DFT results

HSE06 predicts that Ca2Mg2SiGe [Pmn21] has a calculated band gap E$_g$ of 0.29 eV.
PBEsol predicts that V$_8$Ge [I4/mmm, tetragonal] (remark: without LO-TO splitting) has a maximum zone-center phonon frequency (no LO-TO splitting) of 305 cm-1.